Compound; Case; Method; Remark; Result
non-crystalline Ga₂O₃; "Ga atom (bonded to 4 O; 3.48 Å from the defect) at interstitial H (charge -1; as a hydroxyl; nearest metals Ga at 2.5 Å, Ga at 2.5 Å, Ga at 2.6 Å, Ga at 2.7 Å and Ga at 2.7 Å)"; HSE06 on r²SCAN geometries; "such values missed their lab check; a learned potential made the glass; metals trap two of the electrons, and in HSE06 such forms are almost never as stable as charge +1; includes a lasting rearrangement of the glass"; C_Q(⁷¹Ga) -24.1 MHz
amorphous phase of In-Ga-Zn-O with 5:1:6 cation stoichiometry; Ga atom (bonded to 4 O at 1.81 to 1.90 Å), sample 1, generated by quenching, no defect introduced; HSE06 on r²SCAN geometries; "such values missed their lab check; a learned potential made the glass"; C_Q(⁷¹Ga) 20.8 MHz
amorphous phase of In-Ga-Zn-O with 3:1:2 cation stoichiometry; Ga atom (bonded to 4 O at 1.81 to 1.91 Å), sample 7, generated by quenching, no defect introduced; DFT-r2SCAN; "such values missed their lab check; a learned potential made the glass"; "C_Q(⁷¹Ga) 24.6 MHz; EFG asymmetry parameter η 0.31"
amorphous phase of In-Ga-Zn-O with 1:1:2 cation stoichiometry; "Ga atom (neighbours O at 1.80, 1.81, 1.86 and 1.94 Å; nearest metal Zn at 3.16 Å; 2.41 Å from the defect) at interstitial H (charge +1; as a hydroxyl; nearest metals Ga at 2.4 Å, Zn at 2.5 Å, Zn at 2.6 Å, Zn at 2.8 Å and Ga at 2.9 Å)"; HSE06 on r²SCAN geometries; "such values missed their lab check; a learned potential made the glass"; "C_Q(⁷¹Ga) -23.4 MHz; EFG asymmetry parameter η 0.70"
non-crystalline InGaZnO₄; Ga atom (bonded to 4 O at 1.82 to 1.86 Å), sample 5, generated by quenching, no defect introduced; LAK on r²SCAN geometries; "such values missed their lab check; a learned potential made the glass"; C_Q(⁷¹Ga) 10.7 MHz
amorphous phase of In-Ga-Zn-O with 2:2:1 cation stoichiometry; "Ga atom (with a share of the trapped electrons; neighbours O at 1.87, 1.89 and 1.94 Å; nearest metal In at 2.65 Å; 4.68 Å from the defect) at interstitial H (charge -1; as a hydroxyl; nearest metals Ga at 2.3 Å, In at 2.5 Å, In at 2.7 Å, In at 2.9 Å and Zn at 3.2 Å)"; HSE06 on r²SCAN geometries; "such values missed their lab check; a learned potential made the glass; metals trap two of the electrons, and in HSE06 such forms are almost never as stable as charge +1"; "C_Q(⁷¹Ga) -17.1 MHz; EFG asymmetry parameter η 0.76"
amorphous Ga-Zn-O with Ga:Zn = 5:1; Ga atom (bonded to 4 O at 1.84 to 1.88 Å), sample 2, generated by quenching, no defect introduced; HSE06 on r²SCAN geometries; "such values missed their lab check; a learned potential made the glass; the sign means little, as η is near 1"; C_Q(⁷¹Ga) 14.5 MHz
amorphous phase of In-Ga-Zn-O with 1:2:1 cation stoichiometry; "Ga atom (with a share of the trapped electrons; neighbours O at 1.83, 1.92 and 2.01 Å; nearest metal Ga at 2.55 Å; 2.94 Å from the defect) at interstitial H (charge -1; as a hydroxyl; nearest metals Ga at 2.5 Å, Ga at 2.6 Å, Ga at 2.9 Å, Ga at 3.0 Å and Zn at 3.2 Å)"; HSE06 on r²SCAN geometries; "such values missed their lab check; a learned potential made the glass; metals trap two of the electrons, and in HSE06 such forms are almost never as stable as charge +1"; "C_Q(⁷¹Ga) -27.6 MHz; EFG asymmetry parameter η 0.55"
amorphous phase of In-Ga-Zn-O with 2:1:1 cation stoichiometry; Ga atom (bonded to 5 O at 1.83 to 2.23 Å), sample 3, generated by quenching, no defect introduced; HSE06 on r²SCAN geometries; "such values missed their lab check; a learned potential made the glass"; C_Q(⁷¹Ga) 14.4 MHz
amorphous phase of In-Ga-Zn-O with 1:3:2 cation stoichiometry; "Ga atom (bonded to 4 O; 3.72 Å from the defect) at interstitial H (charge -1; as H on metal; nearest metals Zn at 1.6 Å, Ga at 1.8 Å, Zn at 2.8 Å, Zn at 2.9 Å and Ga at 2.9 Å)"; HSE06 on r²SCAN geometries; "such values missed their lab check; a learned potential made the glass; usually not the lowest form at this charge"; C_Q(⁷¹Ga) -13.7 MHz
amorphous In-Ga-Zn oxide (In:Ga:Zn = 4:2:3); "Ga atom (bonded to 4 O; 3.72 Å from the defect) at an O vacancy (charge +2; the missing O was bonded to 2 In, 1 Ga and 1 Zn; nearest metals Ga at 2.0 Å, In at 2.1 Å, In at 2.5 Å, Zn at 2.6 Å and Zn at 3.2 Å)"; LAK on r²SCAN geometries; "such values missed their lab check; a learned potential made the glass"; C_Q(⁷¹Ga) 9.1 MHz
amorphous phase of In-Ga-Zn-O with 3:2:1 cation stoichiometry; "Ga atom (bonded to 4 O; 3.18 Å from the defect) at interstitial H (charge -1; as a hydroxyl; nearest metals In at 2.6 Å, In at 2.7 Å, In at 2.9 Å, In at 2.9 Å and Ga at 3.2 Å)"; DFT-r2SCAN; "such values missed their lab check; a learned potential made the glass; it may ionize in a larger cell; metals trap two of the electrons, and in HSE06 such forms are almost never as stable as charge +1"; "C_Q(⁷¹Ga) 20.5 MHz; EFG asymmetry parameter η 0.74"
amorphous Ga-Zn-O with Ga:Zn = 1:1; "Ga atom (bonded to 4 O; 2.31 Å from the defect) at interstitial H (charge -1; as a hydroxyl; nearest metals Ga at 2.3 Å, Zn at 2.5 Å, Zn at 2.8 Å, Zn at 2.9 Å and Zn at 3.0 Å)"; DFT-r2SCAN; "such values missed their lab check; a learned potential made the glass; metals trap two of the electrons, and in HSE06 such forms are almost never as stable as charge +1; includes a lasting rearrangement of the glass; the sign means little, as η is near 1"; "C_Q(⁷¹Ga) -12.4 MHz; EFG asymmetry parameter η 0.92"
amorphous phase of In-Ga-Zn-O with 2:3:1 cation stoichiometry; Ga atom (bonded to 5 O at 1.88 to 2.08 Å), sample 1, generated by quenching, no defect introduced; LAK on r²SCAN geometries; "such values missed their lab check; a learned potential made the glass"; C_Q(⁷¹Ga) 16.3 MHz